Within GGA-PBEsol, NaHF2 [R-3m] is found to have a lowest zone-center optical phonon frequency (negative if imaginary) of 152.5 cm⁻¹ and an average ε∞ of 1.726.